Ca3Al2Sb4 (space group Pnnm), temperature: 900, bands: hse06, carriers: holes, doping: 19; phonons at Γ and the response to a field (r²SCAN); static dielectric constant used in AMSET 18.1; effective PO phonon energy ħω_PO 22 meV
CaPd3O6 (space group Cmmm); r²SCAN, quasi-harmonic to first order; average linear CTE at room temperature (r2SCAN) 6.4 ppm/K; mean linear CTE (300–1000 K, r2SCAN) 8.2 ppm/K; Grüneisen γ (300 K, r²SCAN) 1.29; r2SCAN thermal pressure coefficient at room temperature 3.41 MPa/K
tetragonal Nb5SiAs2 (space group I4/mcm); DFT (r2SCAN); atomic volume 16.3 Å^3/atom
Si2As11 (space group P2/m); DD-r²SCANH with spin-orbit coupling; DD-r2SCANH minimum direct gap minus fundamental gap 0.00 eV